Calculated properties

Q: What does transition-state theory on HSE06-D3(BJ)//r2SCAN+rVV10 give for the etch step (*O)Si(OH)3 + H2O(g) → *OH + Si(OH)4(g) (H2O breaking the last Si-O back bond; once the site has reacted with 2 H2O) on α-cristobalite SiO2(101) with a surface NH2 density of 4.9 nm⁻² (supercell cross-section 1.63 nm²) (remark: r2SCAN+rVV10 missed its lab check on barriers; a lower path may exist; the surface is metastable, as it has a lower form)?
A: The log10 of the rate of passage through the TS in s⁻¹ per free site from the gas-phase reactant at 1 Torr and 25 °C is -18.3, the log10 of the rate of passage through the TS in s⁻¹ per free site from the gas-phase reactant at 1 Torr and 250 °C is -10.1, the log10 of the rate of passage through the TS in s⁻¹ per free site from the gas-phase reactant at 1 Torr and 600 °C is -5.6, the log10 of the rate constant in s⁻¹ for passage from the adsorbed state through the TS at 25 °C is -16.5, the log10 of the rate constant in s⁻¹ for passage from the adsorbed state through the TS at 250 °C is -4.1 and the log10 of the rate constant in s⁻¹ for passage from the adsorbed state through the TS at 600 °C is 2.5.